Simulation summary

compound	system	functional	remark	adsorption energy, defined as E(adsorbate/surface) − E(surface) − E(free adsorbate) [eV]
tricarbonyl(1,3-cyclohexadiene)ruthenium adsorbed on Si(100)-(2×1), with one Cl on each dimer atom	non-dissociative adsorption, θ = 0.85 nm⁻²	rev-vdW-DF2//r²SCAN+rVV10	not checked against measurements	-0.41